First-principles data

r²SCAN+U predicts that tetragonal K2MnV2O7 (001) (P-421m) has a VBM depth below vacuum of 3.52 eV. r²SCAN+U predicts that the (11-1) surface plane of miguelromeroite (Mn5(HAsO4)2(AsO4)2·4H2O) has a VBM depth below vacuum of 5.71 eV. r²SCAN+rVV10 gives the (001) surface of Sr2ScO3Cl (P4/nmm) a VBM depth below vacuum of 6.18 eV. r²SCAN gives monoclinic Mg3MoN4 (100) (P21/m) a VBM depth below vacuum of 5.13 eV. r²SCAN gives cubic Zn2RhIr3S8 (100) (P-43m) a VBM depth below vacuum of 4.93 eV. r²SCAN predicts that the (0001) surface of CaBi2O6 (P-31m) has a VBM depth below vacuum of 6.31 eV. r²SCAN predicts that alpha-manganese molybdate (110) (C2/m) has a VBM depth below vacuum of 5.37 eV. r²SCAN predicts that orthorhombic Rb2CdOF2 (001) (Immm) has a VBM depth below vacuum of 4.19 eV. r²SCAN predicts that orthorhombic Ag2GeS3 (100) (Cmc21) has a VBM depth below vacuum of 5.90 eV. r²SCAN+rVV10 predicts that cristobalite-type boron phosphate (100) (I-4) has a VBM depth below vacuum of 9.24 eV. r²SCAN gives monoclinic MgScZrN3 (131) (C2/m) a VBM depth below vacuum of 4.06 eV. r²SCAN gives rhombohedral CaSnN2 (10-14) (R-3m) a VBM depth below vacuum of 4.01 eV. r²SCAN predicts that the (101) surface of Li2BaGe (Pmmn) has a VBM depth below vacuum of 2.73 eV. r²SCAN gives orthorhombic BiThPaO6 (110) (Imm2) a VBM depth below vacuum of 6.21 eV. r²SCAN predicts that the (110) surface of Bi3ScMo2O12 (C2/c) has a VBM depth below vacuum of 8.24 eV. r²SCAN+rVV10 gives orthorhombic cobalt(II) bromide (121) (Pnnm) a VBM depth below vacuum of 6.49 eV. r²SCAN gives triclinic Zn2Ta2O7 (011) (P-1) a VBM depth below vacuum of 7.05 eV. r²SCAN predicts that rhombohedral aluminum carbide (0001) (R-3m) has a VBM depth below vacuum of 4.13 eV. r²SCAN+rVV10 predicts that rhombohedral Na3SbTeSe3 (11-20) (R3m) has a VBM depth below vacuum of 4.25 eV. r²SCAN predicts that orthorhombic Al2VO4 (001) (Imma) has a VBM depth below vacuum of 5.74 eV. r²SCAN predicts that the (10-1) surface of ScBe4C2N (P21/m) has a VBM depth below vacuum of 3.57 eV. r²SCAN predicts that the (110) surface of CaCdO2 (P4/mmm) has a VBM depth below vacuum of 4.21 eV. r²SCAN+rVV10 predicts that rhombohedral C12N (0001) (R-3) has a VBM depth below vacuum of 3.65 eV. r²SCAN predicts that orthorhombic MgZn2Se3 (010) (Imm2) has a VBM depth below vacuum of 6.34 eV. r²SCAN predicts that monoclinic lithium metasilicate (10-1) (C2/m) has a VBM depth below vacuum of 6.10 eV. r²SCAN gives the (001) surface plane of wadsleyite (magnesium orthosilicate) (Imma) a VBM depth below vacuum of 6.95 eV. r²SCAN+U predicts that orthorhombic MnThO3 (100) (Pnma) has a VBM depth below vacuum of 4.22 eV. r²SCAN predicts that the (11-1) surface of CuHgO2 (P21/c) has a VBM depth below vacuum of 5.80 eV. r²SCAN gives orthorhombic Y3GeO7 (011) (C2221) a VBM depth below vacuum of 6.11 eV. r²SCAN predicts that monoclinic K3SnTe3 (010) (C2/m) has a VBM depth below vacuum of 3.78 eV. r²SCAN+rVV10 predicts that monoclinic VSBr (001) (P21/m) has a VBM depth below vacuum of 5.82 eV. r²SCAN+rVV10 predicts that the (103) surface of Ba2TeF2 (I4/mmm) has a VBM depth below vacuum of 3.43 eV.